r²SCAN gives PtCuAl (C2/m) an ε′(633 nm) of -8.8 and an ε_2 at 633 nm of 10.
r²SCAN predicts that Ta5B6 (Cmmm) has an ε′(633 nm) of -2.0 and an ε_2 at 633 nm of 21.
r²SCAN predicts that GaNi7Si2 (I4/mmm) has an ε′(633 nm) of -9.7 and an ε_2 at 633 nm of 17.
r²SCAN predicts that Ga2Zn3Ba3 (Cmcm) has an ε′(633 nm) of 1.9 and an ε_2 at 633 nm of 12.
r²SCAN predicts that cubic Laves phase Rh2Yb has an ε′(633 nm) of -19 and an ε_2 at 633 nm of 23.
r2SCAN+rVV10 predicts that Tb3SiBr3 (I4132) has an ε′(633 nm) of 2.0 and an ε_2 at 633 nm of 5.4.
r²SCAN predicts that Sn3Cu10 (P63/m) has an ε′(633 nm) of -16 and an ε_2 at 633 nm of 21.
r2SCAN+rVV10 predicts that La4Sb2TeS (Imma) has an ε′(633 nm) of 7.6 and an ε_2 at 633 nm of 5.4.
r²SCAN gives Zn3Ag6La2 (P-62m) an ε′(633 nm) of -11 and an ε_2 at 633 nm of 13.
r²SCAN gives ZnCuHf2 (Amm2) an ε′(633 nm) of -3.8 and an ε_2 at 633 nm of 14.
r²SCAN gives NiFe4 (Fmmm) an ε′(633 nm) of -2.7 and an ε_2 at 633 nm of 19.
r²SCAN predicts that ScNi6P4 (P-6m2) has an ε′(633 nm) of 0.70 and an ε_2 at 633 nm of 15.
r²SCAN gives Sc2RhGa2 (P4/mbm) an ε′(633 nm) of 7.7 and an ε_2 at 633 nm of 21.
r²SCAN gives Al8Zn3Ir2 (Cmmm) an ε′(633 nm) of -0.58 and an ε_2 at 633 nm of 13.
r²SCAN gives GaMoMn2 (P4/mmm) an ε′(633 nm) of 13 and an ε_2 at 633 nm of 17.
r²SCAN predicts that TiYP (P4/nmm) has an ε′(633 nm) of 2.5 and an ε_2 at 633 nm of 13.
r²SCAN predicts that PtPdSe2 (P-4m2) has an ε′(633 nm) of 13 and an ε_2 at 633 nm of 18.
r²SCAN predicts that CuNi3Mg4 (P4/mmm) has an ε′(633 nm) of -5.9 and an ε_2 at 633 nm of 13.
r²SCAN predicts that Zn2CuCa (Cmcm) has an ε′(633 nm) of -11 and an ε_2 at 633 nm of 11.
r²SCAN gives HgNa3Cs (P21/m) an ε′(633 nm) of -8.2 and an ε_2 at 633 nm of 5.5.
r²SCAN gives ZnTi2Ge3 (Amm2) an ε′(633 nm) of 7.8 and an ε_2 at 633 nm of 24.
r²SCAN predicts that CuIr8 (I4/mmm) has an ε′(633 nm) of -25 and an ε_2 at 633 nm of 39.
r²SCAN predicts that GaIn4Ag (I4/mcm) has an ε′(633 nm) of -37 and an ε_2 at 633 nm of 24.
r²SCAN gives ScGa3 (P63/mmc) an ε′(633 nm) of 2.5 and an ε_2 at 633 nm of 37.